First-principles data

h-BN, interstitial hydrogen atom, total magnetic moment 1 μB for q = 0 and 0 μB for q = -1 / HISS (remark: one charge is never the lowest (negative U); such values missed their lab check) / photon energy of vertical emission on electron capture at charge 0, if radiative 2.03 eV / vertical excitation energy from the defect level to the CBM, initial charge state -1 4.39 eV / Eem for hole capture at q = -1 (vertical, if radiative) 1.86 eV / vertical absorption energy for exciting a valence band electron to the defect at charge 0 4.23 eV
monoclinic ZrO2 [P2_1/c, no. 14], interstitial carbon atom, net magnetization 1 μB (q = -1), 0 μB (q = -2), metastable geometry for q = -1 / DD-r2SCAN (remark: one charge is never the lowest (negative U); such values missed their lab check) / photon energy of vertical emission on electron capture at charge -1, if radiative 1.23 eV / vertical excitation energy from the defect level to the CBM, initial charge state -2 3.47 eV
C [Fd-3m], interstitial C, net spin 0 μB at charge 0 and 1 μB at charge -1 / HSE06 (remark: the spin is unsure; may be a broken-symmetry spin state; such energies were too low in their lab check) / photon energy of vertical emission on electron capture at charge 0, if radiative 1.01 eV / vertical excitation energy from the defect level to the CBM, initial charge state -1 1.18 eV / Eem for hole capture at q = -1 (vertical, if radiative) 4.11 eV / vertical absorption energy for exciting a valence band electron to the defect at charge 0 4.29 eV
sphalerite-type CdTe, ruthenium-on-cadmium substitution, total magnetic moment 0 μB for q = +2 and 1 μB for q = +1 / DD-r2SCAN (remark: such values missed their lab check) / photon energy of vertical emission on electron capture at charge +2, if radiative 1.21 eV / vertical excitation energy from the defect level to the CBM, initial charge state +1 1.78 eV / vertical absorption energy for exciting a valence band electron to the defect at charge +2 0.59 eV